Simulation summary

Sc substituting for Cu at the Σ5 (310)[001] symmetric tilt grain boundary in fcc Cu, one Sc atom per 0.20 nm² of boundary, pulled along its normal at 0 K with the lateral lattice held, 40-site bicrystal 3.6 Å across at its narrowest with boundaries 12 Å apart
functional: DFT-PBEsol
remark: not checked against measurements; usually a few % past an instability
ideal tensile strength (the highest normal stress): 19.4 GPa

pseudomorphic Al0.25Ga0.75N on GaN(0001), interstitial H (charge +1; 0.2 Å into the Al0.25Ga0.75N from the interface at the Ga face (0001) of GaN; nearest its centre are H at 0.0 Å, N at 1.0 Å and Ga at 1.9 Å) in a stack
functional: PBEsol on HSE06 geometries
remark: atoms' shifts narrowly missed their lab check; one small model of the interface; the alloy is an ordered stand-in
initial-state N 1s binding-energy shift caused by the defect (one atom 1.0 Å from the defect's centre): 0.71 eV
initial-state Ga 2p binding-energy shift caused by the defect (one atom 1.9 Å from the defect's centre): 1.21 eV
initial-state Ga 2p binding-energy shift caused by the defect (mean over 3 atoms 2.4 Å from the defect's centre): 0.36 eV
initial-state N 1s binding-energy shift caused by the defect (mean over 3 atoms 2.7 Å from the defect's centre): 0.56 eV
initial-state N 1s binding-energy shift caused by the defect (mean over 6 atoms 3.3 Å from the defect's centre): 0.32 eV
initial-state Ga 2p binding-energy shift caused by the defect (mean over 2 atoms 3.4 Å from the defect's centre): 0.33 eV

In-Ga-O in the amorphous phase (In:Ga at. ratio 1:2), Ga atom (bonded to 4 O at 1.84 to 1.88 Å), defect-free quenched configuration #5
functional: r²SCAN with semicore states
remark: such values missed their lab check; a learned potential made the glass; the sign means little, as η is near 1
quadrupole coupling C_Q of ⁷¹Ga: -15.6 MHz

ordered Hf0.5Zr0.5O2 in Pc, fluorine-scandium pair (FO–ScHf), polar orthorhombic phase, Hf and Zr in alternate (001) planes, charge -1, spin 1/2, on the O site with 2 Hf and 1 Zr at a mean 2.11 Å, about C1 symmetry, nucleus: Zr with 6 O at 2.08 to 2.27 Å and 1 F at 2.34 Å, with the most spin
functional: hybrid DFT (HSE06)
remark: hardly checked against measurements for such a metal; much of the isotropic part may be the PAW potential's error; the isotropic part is numerically unsure by about 3 MHz; the orbital term is left out, and may be large; the isotropic part lacks core polarization
isotropic ⁹¹Zr hyperfine coupling a: 63.2 MHz

Sn at the coincidence interface of Cu(111) with two sheets of 2H-MoS2, one impurity atom per 1.04 nm², near-coincidence match of 19:12 surface cells, in-plane rotation 6.6°, misfit accommodated by straining MoS2 -0.2% and -0.2%
functional: rev-vdW-DF2
remark: the same calculation in r2SCAN missed its lab check; an idealized interface, with no sites tried inside the MoS2; includes a transfer of charge that parted faces wouldn't have
Rice-Wang change in the work of separation per solute atom (negative if embrittling) (solute on the MoS2 fracture surface): 1.74 eV

the reaction Rh(MeCp)(chd)* → Rh(cyclo[C(CH2)CHCHCHCH])(chd)* + H* on Rh(111) precovered with 5.7 NH per nm², 1.57 nm² cell, chd: 1,3-cyclohexadiene
functional: optB88-vdW//rev-vdW-DF2
remark: the same calculation in rev-vdW-DF2 missed its lab check on clean surfaces' barriers; the barrier may be far too high, as the path may not begin at the reactant's lowest pose; any barrier to entering the layer is left out
energy of the transition state relative to the gas-phase reactant: 0.27 eV

amorphous mixed oxide of indium, gallium and zinc in the atomic proportions 10:1:1, metal with a share of the trapped electrons at an O vacancy (charge 0)
functional: DFT (r2SCAN)
remark: such values missed their lab check; a learned potential made the glass; some sites may ionize in a larger cell; some sites aren't minima in HSE06; some sites include a lasting rearrangement of the glass
size of the quadrupole coupling C_Q of ⁷¹Ga (mean over 7 sites where that is Ga): 14.3 MHz
size of the quadrupole coupling C_Q of ⁷¹Ga (lowest of 7 sites where that is Ga): 8.2 MHz
size of the quadrupole coupling C_Q of ⁷¹Ga (highest of 7 sites where that is Ga): 18.7 MHz
scatter (1σ) of the size of the quadrupole coupling C_Q of ⁷¹Ga (over 7 sites where that is Ga): 4.0 MHz

reaction Ru(hfac)2(CO)2* → Ru(hfac)2(CO)* + CO* on Ru(0001) precovered with 23.9 B per nm², 1.59 nm² cell, hfac: hexafluoroacetylacetonate
functional: rev-vdW-DF2
remark: the barrier may be too high, as the path starts above the reactants' lowest state; the search may have missed a lower arrangement of the layer
Ru-C distance in the transition state (breaking bond): 2.49 Å
magnitude of the transition state's imaginary frequency (rigid slab): 43 cm-1
net Bader charge on the adsorbate in the transition state: -0.66 e
zero-point correction to the forward barrier: -0.02 eV

hydroxylated rutile SnO2(110) slab, 4.7 terminal OH and 4.7 μ-OH per nm², C atom (in CH3In; bonded to 3 H and In) of the adsorbed product of the step O-H* + O-InMe2* → (O)2InMe* + CH4 (earlier: InMe3 binds at O-H and loses Me as CH4), surface coverage 0.78 nm⁻²
functional: HSE06 ΔSCF on r²SCAN+rVV10 geometries
remark: its lab check passed, but had no case like this; the product may have lower forms
core-level C 1s binding energy (from the vacuum level of the adsorbate-free surface, calibrated to one measured line): 289.38 eV

gas-phase ion-pair formation e⁻ + Mn(EtCp)(OH) → Mn(OH)⁺ + EtCp⁻ + e⁻
functional: r²SCAN-D4//ωB97X-D3(BJ)
remark: not checked against measurements
thermochemical threshold energy at 0 K: 8.99 eV

In2O3 with an amorphous structure, O atom (neighbours In at 2.06 Å (which has 4 O), In at 2.10 Å (5 O), In at 2.21 Å (6 O); 2.65 Å from the defect) at an O vacancy (charge +2; the missing O was bonded to 3 In; nearest metals In at 2.1 Å, In at 2.2 Å, In at 2.5 Å, In at 3.4 Å and In at 3.8 Å)
functional: LAK with a full core hole on r²SCAN geometries
remark: such values missed their lab check; a learned potential made the glass
shift of the onset of the O K-edge absorption (relative to the same atom without the defect): -0.61 eV
shift of the centroid of the O K-edge absorption (relative to the same atom without the defect): 0.01 eV

amorphous-phase Hf2Si2O5N2, one H2O molecule, at one cell's bottleneck, in a ring of 3 Hf, 2 Si, 1 N and 4 O atoms, centred 1.84 Å from the nearest atom of the undisturbed glass, closest contact H to O 1.45 Å
functional: r²SCAN+rVV10
remark: a learned potential made the glass; for the intact gas, which may also react with the glass
length of the hop over the barrier: 3.4 Å
largest net move of an atom of the glass in the hop over the barrier: 0.7 Å
barrier of that single hop from its shallower side (at coarser settings): 1.01 eV
barrier of that single hop from its deeper side (at coarser settings): 1.36 eV

ZnF2(110) with one added ZnF2 unit, reaction Zn* + F* + H(Me2amd)(g) → Zn(Me2amd)* + HF(g) (Me2amd = N,N'-dimethylacetamidinate) at the added Zn atom (originally bonded to 5 F), 1.65 nm² cell
functional: rev-vdW-DF2//r²SCAN+rVV10
remark: not checked against measurements
reaction energy of the ligand's uptake: -0.51 eV

beta-Ga2O3 in C2/m, Sr on Ga's site, charge +2, spin 3/2, on the Ga site with 6 O at a mean 2.00 Å, about Cs symmetry, nucleus: Sr with 7 O at 2.33 to 2.76 Å, part of the defect, 2.38 Å from the atom with the most spin
functional: PBEsol on HSE06 geometries
remark: a lower, rearranged state exists; a state with opposed spins is lower; the ground state is unsure; the isotropic part lacks core polarization
isotropic ⁸⁷Sr hyperfine coupling a: -1.01 MHz
axial ⁸⁷Sr hyperfine coupling b (A∥ = a + 2b): -1.57 MHz

clean (10-10) surface of AlN, reaction Mg(C5H5)2(g) → MgC5H5* + C5H5* (dissociative adsorption; MgC5H5 goes to the Al atom and C5H5 to the N atom) at two top atoms that face each other across a trough (bare Al and bare N), lateral cell area of 1.23 nm²
functional: r²SCAN+rVV10
remark: crowded by its periodic images; the saddle covers only part of the step
Bader charge of the reacting Al atom at the transition state: 2.47 e
Bader charge of the reacting N atom at the transition state: -2.12 e
Bader charge of the reacting Mg atom at the transition state: 1.67 e

amorphous Ga-Zn oxide (Ga:Zn = 5:1), O atom (bonded to 2 Ga and 1 Zn; 2.95 Å from the defect) at interstitial H (charge -1; as H on metal; nearest metals Ga at 1.6 Å, Zn at 2.0 Å, Ga at 3.1 Å, Zn at 3.1 Å and Zn at 3.2 Å)
functional: DFT (r2SCAN)
remark: not checked against measurements; a learned potential made the glass; usually not the lowest form at this charge; includes a lasting rearrangement of the glass; without the cell's charged background, about 0.2 eV higher per unit of positive charge; with the core hole its sign may differ
initial-state O 1s binding-energy shift (relative to its element's mean in the defect-free film): -0.43 eV
initial-state O 1s binding-energy shift (relative to the same atom without the defect): -0.05 eV

hydroxylated hexagonal La2O3(0001), with 10.0 OH per nm², Al atom (in AlCl2; bonded to 2 Cl, and to 2 O of the surface) of the adsorbed product of the step O-H* + AlCl3 → O-AlCl2* + HCl, coverage 0.83 per nm²
functional: PBEsol ΔSCF on r²SCAN+rVV10 geometries
remark: its lab check passed, but had no case like this; one of several forms of this termination; the surface is metastable, as it has a lower form; its calibration, in a metal, may not carry over; the product may have lower forms; a little less sure, as it converged slowly
core-level Al 2p3/2 binding energy (from the vacuum level of the adsorbate-free surface, calibrated to one measured line): 77.64 eV

Al(CH3)3Cl* → Al(CH3)2Cl* + CH3* on Al-terminated NiAl(100)
functional: r²SCAN+rVV10//rev-vdW-DF2
remark: the same calculation in rev-vdW-DF2 missed its lab check; a bond is so stretched that an adsorbate may be little more than its pieces; the top lies below the separated reactants or products
activation barrier from the adsorbed reactant: -0.03 eV

Ti2AlN in P63/mmc, boron interstitial defect (B_i), p(B2H6) = p(H2) = 1 bar, assuming no compound formation
functional: PBEsol on rescaled r²SCAN geometries
remark: not checked against measurements; beyond the dilute limit, so only a formal value
log10 of the solubility in B atoms per host atom (400 °C): -1.4
log10 of the solubility in B atoms per host atom (800 °C): 1.1

baddeleyite-type HfO2, fluorine-zirconium pair (FO–ZrHf), charge 0, spin 1/2, on the O site with 3 Hf at a mean 2.08 Å, about C1 symmetry, nucleus: Zr with 6 O at 2.13 to 2.27 Å and 1 F at 2.22 Å, part of the defect and with the most spin
functional: PBEsol on HSE06 geometries
remark: hardly checked against measurements for such a metal; much of the isotropic part may be the PAW potential's error; the isotropic part is numerically unsure by about 3 MHz; the orbital term is left out, and may be large; the isotropic part lacks core polarization
isotropic ⁹¹Zr hyperfine coupling a: 64.5 MHz

reaction TaI5(g) → TaI5(s)
functional: r²SCAN+rVV10//rev-vdW-DF2
remark: this method missed its lab check, putting depositions too far uphill
electronic reaction energy: -1.37 eV
reaction free energy with each gas at 1 bar (200 °C): -0.42 eV
reaction free energy with each gas at 1 bar (300 °C): -0.23 eV
reaction free energy with each gas at 1 bar (400 °C): -0.05 eV

gas-phase proton-transfer reaction ReCl5 + H2O2 → Re(OOH)Cl4 + HCl
functional: ωB97M-V//ωB97X-D3(BJ)
remark: this method missed its lab check on activation energies; strong spin-orbit coupling is left out
activation enthalpy at 298 K (from separated reactants, triplet path): 12.4 kJ/mol

γ-InSe (R3m) with Cl on 3.12% of the Se sites (5.3×10²⁰ cm⁻³), bulk layered crystal, periodic array of neutral dopants, site beside 3 In (in its layer's upper half, along z), at the undoped r2SCAN+rVV10 lattice
functional: r²SCAN on r²SCAN+rVV10 geometries
remark: the same calculation in HSE06 missed its lab check
change from spin-orbit coupling in the optical effective mass (undoped host with as many electrons in rigid bands): 1 %

zinc-blende ZnSe, selenium–zinc divacancy (VSe–VZn), lowest-energy structure taken separately for each charge
functional: DFT (r2SCAN)
remark: not checked against measurements
lowest principal value of the elastic dipole (positive if it expands the crystal) (charge +1, Fermi level at the valence band top): -0.6 eV
middle principal value of the elastic dipole (positive if it expands the crystal) (charge +1, Fermi level at the valence band top): 2.2 eV
highest principal value of the elastic dipole (positive if it expands the crystal) (charge +1, Fermi level at the valence band top): 3.4 eV

borosilicate glass B-O scission by HF2⁻ (aqueous, cluster model B(OH)2-OSi(OH)3), 4 additional explicit water molecules, 1 M etchant, associative mechanism
functional: ωB97M-V/SMD//B3LYP-D4
remark: this method missed its lab check
Gibbs energy barrier at 25 °C (largest rise from the reactants or any minimum reached first): 37.4 kJ/mol
log10 of the Eyring rate per bond in s⁻¹ (25 °C, 1 mol/L of etchant): 6.2
log10 of the second-order Eyring rate constant per bond in L mol⁻¹ s⁻¹ (25 °C, dilute limit): 6.2

bulk Al2O3 in R-3c, etch reaction 1/2 Al2O3(s) + 3 iPrOH(g) → Al(OiPr)3(g) + 1.5 H2O(g)
functional: rev-vdW-DF2//r²SCAN+rVV10
remark: only r2SCAN+rVV10 has a lab check's verdict
overall reaction energy per atom removed: 2.08 eV

aqueous cleavage of the Si-N bond of SiCl(OH)2-NHSiH3 (a cluster model of nitride with leftover Cl) by HF2⁻ with NH4⁺, extra explicit H2O: 3, etchant: 1 mol/L, preassociated, mechanism: associative
functional: r²SCAN-D4/SMD//B3LYP-D4
remark: this method missed its lab check; ωB97M-V's Si-N barriers are far below those from measured etch rates
Gibbs energy barrier at 25 °C (largest rise from the reactants or any minimum reached first): 35.7 kJ/mol
log10 of the Eyring rate per bond in s⁻¹ (25 °C, 1 mol/L of preassociated etchant): 6.5

bare Al(111) surface, ordered monolayer of the phosphonic acid C10H6F17O3P (R-PO(OH)2 → RPO3* + H2, R = 1H,1H,2H,2H-perfluorodecyl), Γ = 2.9 molecules nm⁻², 1/cell
functional: optB88-vdW on rev-vdW-DF2 geometries
remark: this kind of calculation missed its lab check; such changes were mostly too negative; noisy by about 0.05 eV; a thicker slab binds a little more weakly
change in work function on coating: 0.85 eV

clean Mo(110) surface, band of the skeletal bend at CH bonded to two C and O (mixed with the rock of CH3 bonded to C; one mode per cell) at the reacting site after the step AlMe2(OiPr) → AlMe(OiPr)* + Me*, A_cell = 1.1 nm²
functional: rev-vdW-DF2
remark: not checked against measurements; the product may have lower forms
infrared intensity (per cell, field normal to the surface): 1.3 km/mol

3C-SiC in F-43m, P on Si's site next to a vacancy of C, 3C polytype, charge +2, spin 1/2, about C3v symmetry, nucleus: P with 3 C at 1.82 Å, part of the defect and with the most spin
functional: r²SCAN on HSE06 geometries
net spin on the atom (in its Voronoi cell): 0.335 electrons

amorphous mixed oxide of indium, gallium and zinc in the atomic proportions 3:2:1, Ga atom (with a share of the trapped electrons; neighbours O at 1.89, 1.93 and 1.93 Å; nearest metal Zn at 2.51 Å; 1.71 Å from the defect) at an O vacancy (charge 0; the missing O was bonded to 1 Ga and 3 Zn; nearest metals Zn at 1.6 Å, Ga at 1.7 Å, Zn at 2.3 Å, Zn at 2.5 Å and In at 3.2 Å)
functional: DFT (r2SCAN)
remark: not checked against measurements; a learned potential made the glass; with the core hole its sign may differ
initial-state Ga 1s binding-energy shift (relative to its element's mean in the defect-free film): -0.12 eV
initial-state Ga 1s binding-energy shift (relative to the same atom without the defect): -0.07 eV

individual Cd atom on a free-standing 1H-WSe2 monolayer in which O occupies one Se site of the upper Se plane, in its adsorbed configuration, reached from the upper face
functional: r²SCAN+rVV10
Bader charge of Cd: 0.16 e
Hirshfeld moment of Cd: 0.00 μB
net spin moment: 0.0 μB
shortest Cd-O distance: 2.65 Å